1. InSnSe3 [P-1, No. 2], (001) slab, slab thickness = 14.4 Å: HSE06 calculated energy band gap 0.00 eV
2. Zr3Pd4P2As2 [I-42m]: HSE06 hole effective mass (harmonic mean over directions) 0.276 m_e